| crystal | space group | system | theory | remark | substitutional energy [eV] |
|---|---|---|---|---|---|
| Sr₂Zn₂As₃ | C2/m | Ag at the Zn position (AgZn) (site 1 of 2), 1 in 12 | r²SCAN+D3(BJ) | - | 0.81 |
| Rb2PdI6 | Fm-3m | Cs substituting for Rb, 1 in 8 | SevenNet-0 (machine-learned potential) | - | -0.17 |
| VTi₃C₃N | R3m | O at the N position (O(N)), 1 in 4 | TM | doubtful: it includes the strain energy of another functional's geometry | -1.77 |
| cadmium diarsenide | I4₁22 | Ta at the Cd position (TaCd), 1 in 8 | DFT-r2SCAN | - | 2.39 |
| CdZnSi₂As₄ | I4̄ | Hg at the Zn position (HgZn), 1 in 8 | DFT-PBEsol | - | 0.65 |
| La2PdSi3 | P6/mmm | Pb substituting for Si, 1 in 12 | DFT-r2SCAN | - | 1.31 |
| Pd₄Ag | C2/m | In at the Pd position (InPd) (next to 4 Ag and 8 Pd), 1 in 28 | r²SCAN+D3(BJ) | doubtful: it includes the strain energy of another functional's geometry | -1.92 |
| BaCuZnAl | R3m | Ge at the Al position (GeAl), 1 in 8 | DFT-HSE06 | - | -0.13 |